First-principles data

Calculations on V5O6(BO3) in Cmc21 with r2SCAN+U yield a formation energy from the elements of -2.48 eV per atom.

Calculations on RbAu4In6 in P-6m2 with r2SCAN yield a formation energy from the elements of -0.33 eV per atom.

With r2SCAN, we obtain for InGa2Sb3 in Cc a formation energy from the elements of -0.23 eV per atom.

Experimentally, BaO (Fm-3m) has a formation enthalpy of -133 kcal/mol (298 K). With r2SCAN+rVV10, we obtain for rock-salt BaO in Fm-3m a formation energy from the elements of -2.83 eV per atom.

With r2SCAN, we obtain for NbTeSe in R3m a formation energy from the elements of -0.77 eV per atom.

With r2SCAN+rVV10, we obtain for NaYP4O12 in Cc a formation energy from the elements of -2.68 eV per atom.

Calculations on Ce3ZrO8 in P4/mmm with HSE06 yield a formation energy from the elements of -3.45 eV per atom.

With r2SCAN+rVV10, we obtain for Sb3TeS2 in P-3m1 a formation energy from the elements of -0.17 eV per atom.